Simulation summary

transition-state theory on r2SCAN+rVV10 gives tetrakis(dimethylamido)molybdenum adsorbed on β-Si3N4(0001) with 6.0 OH and 6.0 NH per nm² (1.50 nm² cell, gas at 10 Pa) (remark: not checked against measurements; the slab has a lower form) a log10 θeq of the intact molecule at 250 °C, neglecting reactions of -5.7.
transition-state theory on ωB97M-V//r2SCAN+rVV10 predicts that triethylaluminium adsorbed on a full inhibitor layer of (dimethylamino)trimethylsilane (bound by SiMe3(NMe2) + H* → SiC3H9* + C2H7N; 2.8 per nm²), less one molecule per cell, on amorphous SiO2 with 4.1×10¹⁴ OH/cm² (A = 1.45 nm², P = 10 Pa) (remark: not checked against measurements; one patch of a glass that a learned potential made; the slab has a lower form; with estimated vibrations) has a log10 θeq of the intact molecule at 250 °C, neglecting reactions of -4.5.
transition-state theory on rev-vdW-DF2//r2SCAN+rVV10 gives MoO2Cl2 adsorbed on a full inhibitor layer of bis(dimethylamino)dimethylsilane (bound by SiMe2(NMe2)2 → SiC4H12N* + C2H6N*; 1.3 per nm²) on W(110) (clean surface) (A = 1.48 nm², P = 10 Pa) (remark: not checked against measurements; with estimated vibrations) a log10 θeq of the intact molecule at 400 °C, neglecting reactions of 0.0.
transition-state theory on optB88-vdW//r2SCAN+rVV10 gives MoO2Br2 adsorbed on a full inhibitor layer of acetylacetone (enol) (bound by Hacac → C5H7O2* + ½ H2; 3.4 per nm²) on clean TiN(100) surface (A = 1.78 nm², P = 10 Pa) (remark: not checked against measurements; its electronic state is in doubt; the adsorbed precursor is ionized, so this holds only at about one per cell; with estimated vibrations) a log10 θeq of the intact molecule at 400 °C, neglecting reactions of -5.6.
transition-state theory on ωB97M-V//r2SCAN+rVV10 gives 1,3-dimethylimidazol-2-ylidene adsorbed on amorphous HfO2 with 6.7×10¹⁴ OH/cm² (A = 1.19 nm², P = 10 Pa) (remark: not checked against measurements; one patch of a glass that a learned potential made) a log10 θeq of the intact molecule at 250 °C, neglecting reactions of 0.0.
transition-state theory on HSE06-D3(BJ)//r2SCAN+rVV10 gives 1-octanethiol adsorbed on amorphous Al2O3 with 7.2 OH per nm² (2.22 nm² cell, gas at 10 Pa) (remark: not checked against measurements; one patch of a glass that a learned potential made; the slab has a lower form) a log10 θeq of the intact molecule at 250 °C, neglecting reactions of -2.7.
transition-state theory on r2SCAN+rVV10 gives (cyclopentadienyl)tris(dimethylamido)hafnium adsorbed on a full inhibitor layer of bis(dimethylamino)dimethylsilane (bound by SiMe2(NMe2)2 → SiC6H17N2* + ½ H2; 1.9 per nm²), less one molecule per cell, on Ru(0001) (clean surface) (A = 1.57 nm², P = 10 Pa) (remark: not checked against measurements; with estimated vibrations) a log10 θeq of the intact molecule at 250 °C, neglecting reactions of -1.5.